DFT results

With r2SCAN+rVV10, we obtain for a Co atom (in C5H5Co; bonded to 5 C, and to 4 Mo of the surface) of the adsorbed product of the step CoCp2 → Co(C5H5)* + C5H5* on pristine molybdenum (110) substrate (adsorbed at a surface density of 0.89 × 10¹⁴ per cm²) (remark: the product may have lower forms) a shortest Co–C bond length of 2.09 Å, a max. Co-C bond distance of 2.12 Å, a shortest Co–Mo bond length to the surface of 2.34 Å, a d_max(Co–Mo_surf) of 2.82 Å and a height relative to the topmost heavy atom of the surface before adsorption of 1.8 Å.
With r2SCAN+rVV10, we obtain for a Co atom (in C11H10Co2O5; bonded to 4 C, and to 3 Al of the surface) of the adsorbed product of the step CCTBA → CO* + C11H10Co2O5* (CCTBA dissociates at its Co-C bond) on pristine aluminum (111) substrate (adsorbed at a surface density of 0.91 × 10¹⁴ per cm²) (remark: the product may have lower forms) a shortest Co–C bond length of 1.73 Å, a max. Co-C bond distance of 1.98 Å, a shortest Co–Al bond length to the surface of 2.72 Å, a d_max(Co–Al_surf) of 2.81 Å and a height relative to the topmost heavy atom of the surface before adsorption of 2.6 Å.